DFT results

short-circuited TiN(111)/Hf$_{0.5}$Zr$_{0.5}$O$_2$(001)/TiN(111) capacitor with a polar Pca2_1 film and Ti-terminated electrodes, 8 cation planes thick, ordered alloy, rock-salt TiN strained to fit the film, abrupt single-domain model, polarization counted from cubic fluorite, with 1/2 O removed and 1/2 N added for each outermost cation at its top interface, polarized away from the top interface; r2SCAN+rVV10 (remark: not checked against measurements; the film became distorted at an interface); out-of-plane zero-field polarization of the structure in the film's middle (counted from cubic fluorite) 47.8 μC/cm²; electric displacement field in the film's middle 45.9 μC/cm²; out-of-plane strain in the film's middle (relative to the bulk at the same in-plane lattice) 0.3 %; mean out-of-plane polar cation-anion offset in the bulk 0.29 Å
monoclinic P21/c HfO$_2$ (001) sandwiched between Ta-terminated TaN(111) electrodes under short-circuit conditions, 8 cation planes thick, clamped to the polar phase's lattice, twofold axis a along the polar phase's long axis, rock-salt TaN strained to fit the film, abrupt single-domain model; r2SCAN+rVV10 (remark: not checked against measurements); out-of-plane zero-field polarization of the structure in the film's middle (counted from cubic fluorite) 0.0 μC/cm²; electric displacement field in the film's middle 0.0 μC/cm²; out-of-plane strain in the film's middle (relative to the bulk at the same in-plane lattice) 0.2 %
shorted capacitor of wurtzite Al0.67Sc0.33N (0001) on Pt(111) and under Zr-ended ZrN(111), 8 cation planes thick, ordered alloy with zigzag chains of the rarer cation, fcc Pt and rock-salt ZrN strained to fit the film, abrupt single-domain model, polarized away from the top interface; r2SCAN+rVV10 (remark: not checked against measurements); out-of-plane zero-field polarization of the structure in the film's middle (counted from the layered hexagonal structure) 112.5 μC/cm²; electric displacement field in the film's middle 116.1 μC/cm²; out-of-plane strain in the film's middle (relative to the bulk at the same in-plane lattice) 0.8 %; mean out-of-plane polar cation-anion offset in the bulk 0.50 Å
short-circuited Ru(0001)/HfO$_2$(111)/Ru(0001) capacitor with a polar Pca2_1 film, 6 cation planes thick, hcp Ru strained to fit the film, abrupt single-domain model, polarization counted from cubic fluorite, with 1 O removed for each outermost cation at its top interface, polarized toward the top interface; r2SCAN+rVV10 (remark: not checked against measurements); out-of-plane zero-field polarization of the structure in the film's middle (counted from cubic fluorite) 27.0 μC/cm²; electric displacement field in the film's middle 25.9 μC/cm²; out-of-plane strain in the film's middle (relative to the bulk at the same in-plane lattice) 0.2 %; mean out-of-plane polar cation-anion offset in the bulk 0.17 Å
(0001)-oriented wurtzite AlN between short-circuited titanium-terminated TiN(111) electrodes, 8 cation planes thick, rock-salt TiN strained to fit the film, abrupt single-domain model, with 1/3 N removed for each outermost cation at its top interface, polarized toward the top interface; r2SCAN+rVV10 (remark: not checked against measurements); out-of-plane zero-field polarization of the structure in the film's middle (counted from the layered hexagonal structure) 134.8 μC/cm²; out-of-plane strain in the film's middle (relative to the bulk at the same in-plane lattice) -0.1 %; mean out-of-plane polar cation-anion offset in the bulk 0.59 Å
(0001)-oriented wurtzite Al$_{0.67}$Sc$_{0.33}$N between short-circuited titanium-terminated TiN(111) electrodes, 8 cation planes thick, ordered alloy with zigzag chains of the rarer cation, rock-salt TiN strained to fit the film, single domain, with Ga in place of all the outermost cations at its top interface, polarized away from the top interface; r2SCAN+rVV10 (remark: not checked against measurements; the electrode is strained by up to 5.6%; an interface reacted; carriers spilled into the film in r2SCAN+rVV10, so barriers and fields reflect a pinned band edge, not the interface); out-of-plane zero-field polarization of the structure in the film's middle (counted from the layered hexagonal structure) 119.9 μC/cm²; electric displacement field in the film's middle 127.4 μC/cm²
a shorted capacitor of wurtzite AlN (0001) between Pt(111) electrodes, 8 cation planes thick, fcc Pt strained to fit the film, abrupt single-domain model, with 1/3 N removed for each outermost cation at its top interface, polarized away from the top interface; r2SCAN+rVV10 (remark: not checked against measurements; an electrode reconstructed); out-of-plane zero-field polarization of the structure in the film's middle (counted from the layered hexagonal structure) 136.6 μC/cm²; electric displacement field in the film's middle 137.8 μC/cm²; out-of-plane strain in the film's middle (relative to the bulk at the same in-plane lattice) 0.2 %
short-circuited Ru(0001)/Hf$_{0.5}$Zr$_{0.5}$O$_2$(111)/Ru(0001) capacitor with a polar Pca2_1 film, 6 cation planes thick, ordered alloy, hcp Ru strained to fit the film, abrupt single-domain model, polarization counted from cubic fluorite, with Zr in place of all the outermost cations at its top interface, polarized toward the top interface; r2SCAN+rVV10 (remark: not checked against measurements); out-of-plane zero-field polarization of the structure in the film's middle (counted from cubic fluorite) 35.4 μC/cm²; electric displacement field in the film's middle 36.3 μC/cm²; out-of-plane strain in the film's middle (relative to the bulk at the same in-plane lattice) 0.0 %; mean out-of-plane polar cation-anion offset in the bulk 0.17 Å
(0001)-oriented wurtzite ZnO between short-circuited vanadium-terminated VN(111) electrodes, 8 cation layers thick, rock-salt VN strained to match the film, single domain; r2SCAN+rVV10 (remark: not checked against measurements; an electrode reconstructed; an interface reacted; carriers spilled into the film in r2SCAN+rVV10, so barriers and fields reflect a pinned band edge, not the interface); out-of-plane zero-field polarization of the structure in the film's middle (counted from the layered hexagonal structure) 88.7 μC/cm²; electric displacement field in the film's middle 91.8 μC/cm²
a shorted capacitor of polar (Pca21) ZrO2 (001) between W(110) electrodes, 8 cation planes thick, bcc W strained to fit the film, abrupt single-domain model, polarization counted from cubic fluorite, with 1/2 O removed for each outermost cation at its top interface, polarized toward the top interface; r2SCAN+rVV10 (remark: not checked against measurements); out-of-plane zero-field polarization of the structure in the film's middle (counted from cubic fluorite) 51.5 μC/cm²; electric displacement field in the film's middle 51.0 μC/cm²; out-of-plane strain in the film's middle (relative to the bulk at the same in-plane lattice) -0.1 %; mean out-of-plane polar cation-anion offset in the bulk 0.29 Å
(0001)-oriented wurtzite Ga$_{0.67}$Sc$_{0.33}$N between short-circuited nitrogen-terminated ZrN(111) electrodes, monodomain ordered-alloy ferroelectric (zigzag minority-cation chains) 8 cation layers thick, B1 ZrN constrained to its in-plane lattice, abrupt interfaces; r2SCAN+rVV10 (remark: not checked against measurements; an electrode reconstructed); out-of-plane zero-field polarization of the structure in the film's middle (counted from the layered hexagonal structure) 108.7 μC/cm²; electric displacement field in the film's middle 103.9 μC/cm²; out-of-plane strain in the film's middle (relative to the bulk at the same in-plane lattice) -0.3 %
short-circuited Mo(110)/ZrO$_2$(001)/Mo(110) capacitor with a polar Pca2_1 film, 8 cation planes thick, bcc Mo strained to fit the film, abrupt single-domain model, polarization counted from cubic fluorite, with 1/2 H added for each outermost cation at its top interface, polarized toward the top interface; r2SCAN+rVV10 (remark: not checked against measurements); out-of-plane zero-field polarization of the structure in the film's middle (counted from cubic fluorite) 52.7 μC/cm²; electric displacement field in the film's middle 52.4 μC/cm²; out-of-plane strain in the film's middle (relative to the bulk at the same in-plane lattice) -0.1 %; mean out-of-plane polar cation-anion offset in the bulk 0.29 Å